Computed values

Within HSE06 on r2SCAN geometries, the coherent twin interface on the (111) plane in Ga1 Sb1 (F-43m, No. 216) (a rotation twin, repeated every 36 Å) (remark: not checked against measurements) is found to have a theoretical bandgap of the fault-free crystal of 0.764 eV.